When GaN (P63mc) is measured, the density is 6.1 g/cm³ (wurtzite, 300 K) and a = 3.19, c = 5.189 Å. When α-GaN is calculated with PBEsol, the D_calc is 6.113 g/cm3, the mean NN distance is 1.946 Å, the cell parameter a is 3.183 Å, the c lattice constant is 5.185 Å and the avg. NN distance at the N site (4 neighbors) is 1.948 Å.
When trigonal AlGa2N3 (P3m1) (uniaxially strained by +3% along [11-20], zero transverse strain) is calculated with r2SCAN+D3(BJ), the effective mass of electrons is 0.20 m0.
We ran PBEsol on trigonal MnCdMgO3 (P3m1) and found that its D_calc is 4.843 g/cm3, its mean NN distance is 2.028 Å, its cell parameter a is 3.420 Å, its c lattice constant is 16.23 Å and its avg. NN distance at the Mn site (4 neighbors) is 2.027 Å.
We ran rev-vdW-DF2 on romarchite (SnO) (remark: without LO-TO splitting) and found that its maximum zone-center phonon frequency (no LO-TO splitting) is 444 cm-1.